Simulation summary

LAK on r2SCAN geometries gives an O atom (bonded to 2 In and 1 Zn at 1.93 to 2.08 Å) in amorphous phase of In-Ga-Zn-O with 10:1:1 cation stoichiometry (pristine, quenched model 1) (remark: such values missed their lab check; a learned potential made the glass) a quadrupole coupling C_Q of ¹⁷O of 4.48 MHz.
DFT (r2SCAN) gives an O atom (bonded to 4 Ga; 2.89 Å from the defect) at an O vacancy holding one H (charge +1; as H on metal; the missing O was bonded to 3 Ga; nearest metals Ga at 1.8 Å, Ga at 2.3 Å, Ga at 2.8 Å, Ga at 3.0 Å and Ga at 3.1 Å) in amorphous phase of In-Ga-Zn-O with 1:4:1 cation stoichiometry (remark: such values missed their lab check; a learned potential made the glass) a quadrupole coupling C_Q of ¹⁷O of 2.77 MHz and a field-gradient asymmetry η of 0.66.
LAK on r2SCAN geometries predicts that an O atom (bonded to 2 Ga and 1 Zn; 3.54 Å from the defect) at an O vacancy (charge 0; the missing O was bonded to 1 In and 3 Zn; nearest metals Zn at 1.6 Å, Zn at 1.8 Å, In at 1.9 Å, Zn at 2.5 Å and Ga at 3.3 Å) in InGaZnO4 in the amorphous phase (remark: such values missed their lab check; a learned potential made the glass) has a quadrupole coupling C_Q of ¹⁷O of 4.55 MHz.
LAK on r2SCAN geometries gives an O atom (bonded to 2 In and 2 Ga; to 1 In and 2 Ga without the defect; 2.62 Å from the defect) at interstitial H (charge -1; as a hydroxyl; nearest metals In at 2.4 Å, Ga at 2.5 Å, In at 2.5 Å, In at 2.7 Å and Ga at 3.0 Å) in amorphous In-Ga oxide (In:Ga = 1:1) (remark: such values missed their lab check; a learned potential made the glass; metals trap two of the electrons, and in HSE06 such forms are almost never as stable as charge +1; includes a lasting rearrangement of the glass) a quadrupole coupling C_Q of ¹⁷O of 3.78 MHz.